Q: What does DFT (r2SCAN) give for Co₂Pt₂CuRu₂ (Pm)?
A: The mass per unit volume is 13.81 g/cm3, the average nearest-neighbor distance is 2.530 Å, the lattice constant a is 4.634 Å, the unit-cell edge length b is 2.670 Å, the cell length c is 15.11 Å and the β angle of the conventional unit cell is 95.31 °.

Task: estimate the DFT-PBEsol result for Ta₃WSe₆ (R3).
Answer: mean atomic volume 19.7 Å³ per atom

Task: estimate the DFT (r2SCAN) result for Mo₃CrN₄ (R3̄m) (remark: doubtful).
Answer: E_f -0.38 eV/atom

Q: What does PBEsol+SOC give for MgLa₂C₂ (I4/mmm)?
A: The DOS near EF (about ±0.2 eV) is 0.812 states/eV per atom.

Task: estimate the DFT (LDA) result for NiCo₆Ge (P6̄m2) (+1.5% isotropic strain within the (0001) plane).
Answer: net magnetic moment μ 1.09 μ_B/atom

Q: What does DFT (r2SCAN) give for Ti₄Cu₃ (I4/mmm)?
A: The lattice constant a is 3.034 Å, the cell length c is 22.28 Å, the mass per unit volume is 6.188 g/cm3 and the average nearest-neighbor distance is 2.621 Å.

Task: estimate the SCAN result for Pb₂B₂SiO₇ (P4̄2₁m).
Answer: harmonic average of the effective mass of holes over crystal directions 1.792 m₀

Task: estimate the PBEsol+DMFT result for Ni2AuSn4 (R-3m) (+2.4% biaxial strain in the (11-20) plane).
Answer: largest paramagnetic-state d-shell local moment at long times 0.039 μB, instantaneous d-shell moment (maximum over sites) 0.958 μB and ratio of the quasiparticle effective mass to the band mass 1.127